First-principles data

DFT (PBE) run on CaCu2Pt3 (Cmmm) (remark: doubtful: it includes the strain energy of another functional's geometry) finished: enthalpy of mixing ΔH_mix from the P6/mmm end members CaCu5 and CaPt5 = -86.72 meV per atom